formula & symmetry & system & functional & theoretical electronic band gap [eV] \\
\hline
RaAs₂O₆ & No. 162 & +1.6% uniaxial strain parallel to [11̄00] & DFT-r2SCAN & 3.8 \\
SrSn₃Ti₄O₁₂ & No. 38 & - & DFT-HSE06 & 2.4 \\